We ran r2SCAN+rVV10 on the band of the Si-O stretch of OH bonded to Hf and Si (one mode per cell) at the reacting site after the step O-Hf(OMe)3* → O-HfH(OMe)2* + H2C=O (earlier: Hf(OMe)4 monomer binds at O-H and loses OMe as MeOH) on α-cristobalite SiO2(101) with 4.9 single silanols per nm² (1.6 nm² cell) (remark: such values missed their lab check in r2SCAN+rVV10; the product may have lower forms) and found that its harmonic wavenumber is 829 cm-1 and its harmonic wavenumber with D in place of H is 842 cm-1.